Calculated properties

| formula | symmetry | method | result |
|---|---|---|---|
| Fe4Hf3Ge2Si2 | No. 71 | r2SCAN | absolute local spin moment on Fe including SOC 2.17 μB |
| Ga2Ni3Te2 | No. 166 | r2SCAN | absolute local spin moment on Ni including SOC 0.24 μB |
| CrHfGe | No. 62 | r2SCAN | absolute local spin moment on Cr including SOC 2.82 μB |
| dicesium neptunyl tetrachloride | No. 12 | r2SCAN+U | absolute local spin moment on Np including SOC 0.75 μB; total spin magnetization with SOC 0.92 μB per formula unit |
| NpMg3O6 | No. 148 | r2SCAN+U | absolute local spin moment on Np including SOC 0.97 μB |
| BaCoCm2O5 | No. 71 | r2SCAN+U | absolute local spin moment on Co including SOC 2.47 μB; magnitude of the Cm spin magnetic moment with spin-orbit coupling 6.17 μB |
| KOsCl2F6 | Pmmn | r2SCAN+rVV10 | absolute local spin moment on Os including SOC 1.35 μB |
| OsCuCl6 | No. 12 | r2SCAN+rVV10 | absolute local spin moment on Cu including SOC 0.58 μB; absolute local spin moment on Os including SOC 1.02 μB |
| Fe2HfAl | P4/mmm | r2SCAN | absolute local spin moment on Fe including SOC 2.12 μB |
| IrFeZn2O6 | No. 14 | r2SCAN+U | absolute local spin moment on Fe including SOC 3.89 μB; absolute local spin moment on Ir including SOC 0.63 μB; total spin magnetization with SOC 3.20 μB per formula unit |
| Ra2MnO6H6 | No. 14 | r2SCAN+U | absolute local spin moment on Mn including SOC 4.23 μB |
| LiTlPaTe3 | P21/m | r2SCAN+rVV10 | absolute local spin moment on Pa including SOC 0.95 μB |